* initially bare Al(110), then modified (added Br: 8.9 per nm²), recoil ejection of AlBr2 from the surface, kick along the outward normal to the group AlBr2 as a whole, which has 2 Al-Br bonds to the surface and whose Al lies 1.16 Å below the highest atom, 0.90 nm² cell at 0 K, one trajectory after a recoil of 2.983 eV, the departing fragment being the kicked atoms with any ligands that hung on them, less any that have broken away: r2SCAN molecular dynamics maximum force holding the departing fragment back 2.33 eV/Å, elevation gain of the outgoing fragment where the pull-back force peaks 1.13 Å